DFT results

- lanthanum titanium trioxide (LaTiO<sub>3</sub>) in P3m1: rSCAN (remark: doubtful: it includes the strain energy of another functional's geometry) energy of formation -3.19 eV/atom
- TaFeB in P-62m: DFT (PBEsol) energy of formation -0.69 eV/atom
- Ru4PtNi3 in P4/mmm: DFT (PBEsol) energy of formation 0.14 eV/atom
- WCo<sub>2</sub> intermetallic in Fd-3m: PET-OMat-S (machine-learned potential) energy of formation 0.02 eV/atom
- RuPtRh2Al8 in C2/m: PET-OMat-S (machine-learned potential) energy of formation -0.65 eV/atom
- Fe<sub>7</sub>Pt<sub>8</sub>Mn intermetallic in Cmmm: AM05 (remark: doubtful: it includes the strain energy of another functional's geometry) energy of formation -0.20 eV/atom
- Mo<sub>2</sub>S<sub>2</sub>SeTe in P3m1: r2SCAN meta-GGA (remark: doubtful: it includes the strain energy of another functional's geometry) energy of formation -0.68 eV/atom
- ordered W<sub>0.5</sub>Mo<sub>0.5</sub>S<sub>2</sub> in P-6m2: rev-vdW-DF2 energy of formation -1.08 eV/atom
- pentaniobium trisilicide (Nb<sub>5</sub>Si<sub>3</sub>) in I4/mcm: PET-OMAD-S (machine-learned potential) energy of formation -0.73 eV/atom; vs measured: formation enthalpy -451.9 kJ/mol (tetragonal, 298 K)
- TaMoC2 in Imm2: SevenNet-0 (machine-learned potential) energy of formation -0.18 eV/atom
- AuSbSe2 in P3m1: BLYP energy of formation -0.06 eV/atom
- TaNbC2 in P-6m2: DFT (PBE) energy of formation -0.54 eV/atom
- InAlTe3 in P63/mmc: revPBE+D3(BJ) energy of formation -0.12 eV/atom
- HfGeSi<sub>2</sub>O<sub>8</sub> in P3m1: DFT-LDA energy of formation -2.73 eV/atom
- MoCoNi<sub>2</sub> intermetallic in Pmmm: DFT (PBEsol) (remark: not the ground state) energy of formation 0.05 eV/atom
- SnGe3Se3Te in Pm: rVV10 energy of formation -0.26 eV/atom
- Ti<sub>4</sub>CrFe<sub>2</sub>Co intermetallic in R3m: r2SCAN meta-GGA (remark: doubtful: it includes the strain energy of another functional's geometry) energy of formation -0.16 eV/atom
- lanthanum nickel manganese sulfide La<sub>2</sub>NiMnS<sub>6</sub> in Fm-3m: MACE-MPA-0 (machine-learned potential) energy of formation -1.14 eV/atom
- calcium aluminum titanium oxide CaAl<sub>2</sub>TiO<sub>6</sub> in P4/mmm: DFT (PBE) (remark: doubtful: it includes the strain energy of another functional's geometry) energy of formation -2.54 eV/atom
- ordered InP<sub>0.75</sub>Sb<sub>0.25</sub> in Amm2: DFT (PBEsol) (remark: doubtful: it includes the strain energy of another functional's geometry) energy of formation -0.13 eV/atom
- ordered Ga<sub>0.25</sub>Al<sub>0.75</sub>N in Pmm2: DFT-LDA (remark: doubtful: it includes the strain energy of another functional's geometry) energy of formation -1.58 eV/atom
- BP in P63/mmc: DFT-LDA energy of formation 0.02 eV/atom; vs measured: BP (phase not stated): formation enthalpy -27.6 kcal/mol (298 K, crystalline, fluorine bomb calorimetry)
- monoclinic gallia: MS2 (remark: doubtful: it includes the strain energy of another functional's geometry) energy of formation -1.84 eV/atom; vs measured: formation enthalpy -1089.1 kJ/mol, or -2.2576 eV/atom (β, monoclinic)
- Ti<sub>5</sub>CN<sub>4</sub> in R-3m: revPBE (remark: doubtful: it includes the strain energy of another functional's geometry) energy of formation -1.45 eV/atom